First-principles data

We ran r²SCAN on Ta solute atom at the Σ3 (112) symmetric tilt grain boundary about [1-10] in fcc Ir (substituting on the most open Ir site, one solute atom per 0.72 nm²) (remark: this method missed its lab check) and found that its segregation energy relative to a substitutional site in bulk Ir (negative = favorable segregation) is 0.23 eV.

When Cu segregant at the N-terminated Ir(111)/WC-type TaN(0001) coincidence interface (substituting on the most open Ir site, one solute atom per 1.02 nm², matched at 16:13 surface cells, rotated by 13.9°, TaN strained by 2.7% and 2.7%) is calculated with r²SCAN (remark: not checked against measurements; an idealized interface, with no sites tried inside the TaN), the segregation energy relative to a substitutional site in bulk Ir (negative = favorable segregation) is -0.70 eV.